First-principles data

[DFT-PBE] intermetallic MnFe, (101) slab, about 8 Å thick ({111} on the underlying cubic axes), with Pd for the outermost Mn (remark: doubtful: the cells may be in different spin or electronic states, so their differences needn't come from the stated change): net magnetization = 0.71 μB/atom
[DFT-PBEsol] MnCu [R-3m], (11-20) surface, 9.0 Å film (remark: not the ground state): net magnetization = 1.81 μB/atom
[AM05] CrTaO4 [Cmmm]: net magnetization = 0.50 μB/atom
[DFT-PBEsol] Heusler GaMnCo2, (110)-oriented surface, 4.0 Å film: net magnetization = 1.30 μB/atom
[DFT-PBE] MnCoSrBaO5 [Pmmm]: net magnetization = 0.65 μB/atom
[DFT-PBE] NiAs-type CrSb, (11-20)-oriented surface, 6.0 Å film: net magnetization = 1.53 μB/atom
[DFT-PBEsol] Ni2MnIn [Fm-3m], (110) surface, 8.6 Å film: net magnetization = 1.13 μB/atom
[rVV10] V2F3Br3, sheet: net magnetization = 0.50 μB/atom
[DFT-PBE] MoN (molybdenum nitride), (11-20) slab, about 7 Å thick, with V for the outermost Mo: net magnetization = 0.22 μB/atom
[LAK] NbVSn2O8 (niobium vanadium tin oxide) [Immm]: net magnetization = 0.17 μB/atom
[DFT-r2SCAN] intermetallic Ru2RhCo2 [R3m], (11-20)-oriented surface, 6.5 Å film: net magnetization = 0.96 μB/atom
[DFT-PBEsol] intermetallic FeCo3 [C2/c], (001)-oriented surface, 4.0 Å film: net magnetization = 1.90 μB/atom
[r²SCAN+rVV10] CdI2-type FeBr2, atomically thin sheet, 4 layers: net magnetization = 1.33 μB/atom
[DFT-r2SCAN] intermetallic PdNi5, (100) slab, about 8 Å thick ({110} on the underlying cubic axes), with Pt for the outermost Ni: net magnetization = 0.53 μB/atom
[DFT-PBE] CuCrS2 [R3m], (11-20) surface, 5.2 Å film: net magnetization = 0.75 μB/atom
[r²SCAN+rVV10] intermetallic TaFe3 [Fm-3m]: net magnetization = 1.43 μB/atom
[DFT (LDA)] intermetallic CoAl [P-6m2]: net magnetization = 0.21 μB/atom
[DFT (LDA)] C14 Laves phase Fe2Ti [P63/mmc], (10-10)-oriented surface, 11.9 Å film: net magnetization = 0.48 μB/atom
[DFT-PBE] orthorhombic CrAs: net magnetization = 1.21 μB/atom [experimental value: CrAs (zincblende, F-43m): saturation moment per atom = 1.5 μB (film, 300 K, epitaxial on GaAs(001), field in plane, SQUID magnetometry)]
[WC] intermetallic MnNi2, (110) slab, about 8 Å thick, with Fe for the outermost Ni: net magnetization = 2.33 μB/atom
[DFT-r2SCAN] costibite (CoSbS), (100)-oriented surface, 5.4 Å film: net magnetization = 0.21 μB/atom
[PBE+D3(BJ)] SnVSSe3 [Cm], atomically thin sheet, 2 layers: net magnetization = 0.14 μB/atom
[DFT-PBEsol] RbSmTe2 (rubidium samarium telluride) [R-3m], (11-20)-oriented surface, 4.6 Å film: net magnetization = 1.25 μB/atom
[DFT-PBEsol] intermetallic La3Mg, (111) slab, about 9 Å thick, with Ti for the outermost La: net magnetization = 0.70 μB/atom
[vdW-DF] 2H-VS2 [P63/mmc], sheet, 2 layers: net magnetization = 0.30 μB/atom
[DFT-PBE] CoPtNi [P4/nmm], (100) surface, 6.6 Å film: net magnetization = 0.99 μB/atom
[DFT-r2SCAN] spinel Fe2MgO4 (remark: not the ground state): net magnetization = 1.43 μB/atom [experimental value: saturation moment per atom = 0.157 μB (spinel, extrapolated to 0 K)]
[DFT-PBEsol] Cs2MnF6 (cesium manganese fluoride) [Fm-3m]: net magnetization = 0.33 μB/atom
[DFT (LDA)] intermetallic CoNi [R-3m], (11-20)-oriented surface, 3.7 Å film: net magnetization = 1.26 μB/atom
[DFT-PBEsol] intermetallic FePtNi [P3m1], (11-20)-oriented surface, 5.3 Å film: net magnetization = 1.30 μB/atom
[WC] alpha′-FeCo, (110)-oriented surface, 11.9 Å film: net magnetization = 2.22 μB/atom
[BLYP] beta-FeB [Pnma], (001) surface, 8.0 Å film: net magnetization = 0.92 μB/atom